First-principles data

| crystal | system | theory | remark | effective phonon energy (charge 0, along the 0/-1 configuration coordinate) [meV] | effective phonon energy (charge -1, along the 0/-1 configuration coordinate) [meV] |
|---|---|---|---|---|---|
| monoclinic ZrO₂ | Be(Zr) center, total magnetic moment 0 μB for q = 0 and 1 μB for q = -1, metastable configuration at q = -1 | DD-r2SCAN | it has rearranged away from the named sites; the same atoms are lower as another defect; one charge is never the lowest (negative U); one vibration describes it poorly; such values missed their lab check | 104 | 41 |